Calculated properties

cubic BN, vacancy on the boron sublattice paired with hydrogen in an interstitial position, charge -1, spin 1/2, about Cs symmetry, nucleus: N with 4 B at 1.56 to 1.58 Å, 2.43 Å from the atom with the most spin
functional: DFT-HSE06
spin-up minus spin-down p occupation in the atom's PAW sphere: 0.031 electrons

hexagonal GaN, hydrogen in an interstitial position paired with interstitial nitrogen, overall spin moment 0 μB when the defect charge is +2, 1 μB when it is +1
functional: DD-r2SCAN
remark: a lower electronic state was found; the pair isn't bound at some charges; such values missed their lab check
Franck–Condon shift dFC in charge state +2, from the geometry of charge state +1: 0.77 eV
SHR in charge state +2, from the geometry of charge state +1: 23
effective vibrational quantum ħΩ at charge +2 along the generalized coordinate Q between charge states +2 and +1: 29 meV
Franck–Condon shift dFC in charge state +1, from the geometry of charge state +2: 1.10 eV
SHR in charge state +1, from the geometry of charge state +2: 26
effective vibrational quantum ħΩ at charge +1 along the generalized coordinate Q between charge states +2 and +1: 40 meV

unsupported (110) nanosheet comprising 4 cationic layers of orthorhombic Pbcn-Hf0.5Zr0.5O2, orientation given in the axes of a 5.0 × 5.7 × 5.2 Å cell, Hf planes alternating with Zr planes, 3 H2O per surface, in-plane cell area 39 Å²
functional: r2SCAN+rVV10
remark: not checked against measurements
parent bulk phase energy with the monoclinic (P21/c) bulk set to zero: 131.8 meV per cation

monoclinic ZrO2 in P21/c, F on O's site next to interstitial F, charge +1, spin 1/2, on the O site with 3 Zr at a mean 2.09 Å, about C1 symmetry, nucleus: Zr with 7 O at 2.06 to 2.27 Å, 2.16 Å from the atom with the most spin
functional: PBEsol on HSE06 geometries
remark: the isotropic part is numerically unsure by about 3 MHz; the isotropic part lacks core polarization
isotropic component of the ⁹¹Zr hyperfine tensor: 8.22 MHz

amorphous In-Zn-O with In:Zn = 1:5, Zn atom (with a share of the trapped electrons; neighbours O at 2.01, 2.08 and 2.15 Å; nearest metal In at 2.61 Å; 5.16 Å from the defect) at interstitial H (charge -1; as a hydroxyl; nearest metals Zn at 2.3 Å, Zn at 2.5 Å, Zn at 2.5 Å, Zn at 2.5 Å and In at 2.8 Å)
functional: DFT-r2SCAN
remark: a learned potential made the glass; it may ionize in a larger cell; metals trap two of the electrons, and in HSE06 such forms are almost never as stable as charge +1; includes a lasting rearrangement of the glass
Δns in the atomic sphere relative to the same atom without the defect: 0.09

reaction Ir(C2H4)2(acac)* → Ir(CH3C(O)CC(CH3)O)(C2H4)2* + H* on Ir(111) precovered with 7.4 Si per nm², 1.61 nm² cell, acac: acetylacetonate
functional: rev-vdW-DF2
remark: this method missed its lab check on clean surfaces' barriers
activation energy (Ea) relative to the adsorbed reactant state: 1.40 eV
ETS − E(gas-phase reactant): -1.74 eV

hydroxylated β-Ga2O3(010), with 5.8 terminal OH and 5.8 bridging OH per nm², reaction OH* + MeOH → OMe* + H2O (surface group's replacement), 1.37 nm² cell
functional: rev-vdW-DF2//r2SCAN+rVV10
remark: not checked against measurements
adsorption energy prior to reaction, negative for binding: -0.82 eV
reaction energy ΔE, separated reactants → separated products: 0.00 eV
reaction energy excluding product desorption (separated reactants to adsorbed products): -0.57 eV
energy needed to release the adsorbed product into the gas phase: 0.58 eV

C5H5N on a pristine IrO2(110) surface, molecular adsorption, coverage 0.83 nm⁻²
functional: r2SCAN+rVV10
remark: the thin slab distorts
net charge of the adsorbed species by Bader partitioning: 0.24 e
change in work function on adsorption (ΔΦ): -1.38 eV

AsGaIn≡As• centre near the interface of Al2O3 on As-terminated In0.5Ga0.5As(001), 1.3 Å into the In0.5Ga0.5As from interface 1, the upper As-terminated (001) face of In0.5Ga0.5As against Al2O3, total charge -1, reaction: As-H + H in a bond of the channel → bare As + H2
functional: HISS
remark: one path at one site in one model; an end point may not be fully relaxed; may include a change elsewhere in the stack; the products have a lower arrangement; not checked against measurements
activation energy of the reverse reaction: 0.55 eV

Sb2Te3, primary Te recoil, tetradymite, CN = 3 (Sb), 140-atom cell, T = 0 K, r2SCAN+rVV10 cell parameters, knock-on direction ≈3° off [10-10] and 64° off the line to a bonded neighbour, straight path missing the Sb atom 4.9 Å ahead by 1.8 Å, E_PKA = 8.29 eV, single trajectory
functional: r2SCAN molecular dynamics
PKA kinetic energy at t = 79.27 fs: 2.73 eV
PKA kinetic energy at t = 120.41 fs: 0.64 eV
PKA kinetic energy at t = 180.41 fs: 0.21 eV
PKA kinetic energy at t = 262.91 fs: 0.12 eV
PKA kinetic energy at t = 397.91 fs: 0.03 eV
PKA kinetic energy at t = 592.91 fs: 0.04 eV

HfO2/SiO2 on Si0.5Ge0.5(001) strained to Si, Hf atom (bonded to 5 O at 1.89 to 2.20 Å; 2.8 Å into the amorphous HfO2 from the SiO2/HfO2 interface nearest the channel's lower face) in a stack
functional: PBEsol ΔSCF on HSE06 geometries
remark: atoms' shifts narrowly missed their lab check; one small model of the interface; the alloy is an ordered stand-in; a final state kept from drawing electrons into an empty level; the frozen core made Hf's shifts 21% too large in test molecules
Hf 4f core-electron binding energy shift (ΔCEBE), with the a-HfO2 interior average set to zero: -0.06 eV
initial-state component of the hafnium 4f chemical shift from the mean peak position inside the amorphous HfO2: -0.18 eV
ΔBE(Hf 4f) from final-state screening (vs. a-HfO2 interior average): 0.12 eV

freestanding HfO2 membrane with (101) faces and 8 cation layers, derived from the tetragonal P42/nmc polymorph, hkl in the 3.6 × 3.6 × 5.2 Å cell setting, 4 H2O/45 Å² adsorbed on each face
functional: r2SCAN+rVV10
remark: not checked against measurements; it may have no barrier to the lower form; only metastable
cation Bader charge averaged over cation layer 1 on both sides (layer 1 = outermost): 2.67 e
cation Bader charge averaged over cation layer 2 on both sides (layer 1 = outermost): 2.68 e
cation Bader charge averaged over cation layer 3 on both sides (layer 1 = outermost): 2.67 e
cation Bader charge averaged over cation layer 4 on both sides (layer 1 = outermost): 2.68 e